Calculated properties

When a vacancy of Zr in HfZrO4 in Pc (net spin 1 μB at charge -1 and 0 μB at charge -2) is calculated with hybrid DFT (HSE06), the E(-/2-) - E_VBM is 1.86 eV and the E_CBM - E(-/2-) is 3.76 eV.
When Pd at the Cu(111)/3C-SiC(111) coincidence interface with Si-terminated SiC (substituting for Cu 1.0 Å from the interface plane, one solute atom per 0.72 nm², matched at 13:9 surface cells, rotated by 13.9°, SiC strained by -1.4% and -1.4%) is calculated with DFT (r2SCAN) (remark: not checked against measurements; an idealized interface, with no sites tried inside the SiC), the segregation energy ΔE_seg from a bulk Cu substitutional site (negative if bound) is -0.23 eV.
We ran B2GP-PLYP-D3(BJ)//ωB97X-D3(BJ) on the splitting of a free CoF(OH) molecule into neutral Co(OH) and F fragments (remark: not checked against measurements; an electronic state is unsure) and found that its bond dissociation energy at 0 K is 5.53 eV.
We ran DFT (r2SCAN) on an In atom (bonded to 5 O at 2.05 to 2.32 Å) in non-crystalline In–Ga–Zn oxide with [In]:[Ga]:[Zn] = 5:1:3 (defect-free, quenched sample 1) (remark: such values missed their lab check, which had only other elements; a learned potential made the glass) and found that its ¹¹⁵In NQCC (C_Q) is 310 MHz and its η (EFG) is 0.30.